* ferroelectric LiNbO3 [R3c], Bi on Li's site: DD-RSH-CAM (remark: this charge state isn't settled) distance between Bi and its nearest neighbor O in the +4 charge state 2.03 angstrom, off-center displacement of Bi (charge state +4) 0.03 angstrom, distance between Bi and its nearest neighbor O in the +2 charge state 2.26 angstrom, off-center displacement of Bi (charge state +2) 0.26 angstrom